First-principles data

r2SCAN meta-GGA run on Sn2GeSi5 (space group No. 35), neutral vacant germanium site (Va(Ge)), 32-atom supercell (remark: doubtful: the moment doesn't fit the electron count, so bands are partly filled on this k-mesh) finished: net μ_spin per cell = 1.395 μB, largest atomic spin magnetic moment = 0.170 μB
r2SCAN meta-GGA run on HfZr3Bi4 (space group No. 59), arsenic incorporated on the bismuth sublattice (As(Bi)) (site 1 of 3), 1-in-16 replacement finished: a = 5.569 Å, unit cell dimension b = 11.13 Å, c lattice constant = 6.617 Å, mean dopant-site bond length (CN = 10) = 3.362 Å, change in average atomic volume = -0.863 %